Simulation summary

[rev-vdW-DF2] cyclo[CH2CH2CH2CH2CH2CH2]* → cyclo[CH2CH2CH2CH2CH2CH]* + H* on Ni(111) (remark: not checked against measurements): ΔE_r (each adsorbed species calculated separately) = 0.25 eV
[rev-vdW-DF2] the reaction NH2NH* → NH2N* + H* on Ir(111) (remark: not checked against measurements): ΔE_r (each adsorbed species calculated separately) = 0.21 eV
[r2SCAN+rVV10//rev-vdW-DF2] the reaction MoO2Br2* + H* → MoO2Br* + HBr* on Si-terminated hexagonal MoSi2(10-11) (remark: this method puts whole depositions too far uphill): ΔE_r (each adsorbed species calculated separately) = 1.31 eV
[r2SCAN+rVV10] a-SiO2 slab with 4.1 surface OH per nm², reaction O-H* + Ru(tmm)(CO)3 → O-Ru(CO)3(tmm·H)* (Ru(tmm)(CO)3 = tricarbonyl(trimethylenemethane)ruthenium) at a full inhibitor layer of butanoic acid (bound by nPrCOOH + OH* → C4H7O2* + H2O; 3.4 per nm²), less one molecule per cell,, surface cell area 1.45 nm² (remark: not checked against measurements; one patch of a glass that a learned potential made; the slab has a lower form): ΔE, separated reactants → adsorbed products = -0.73 eV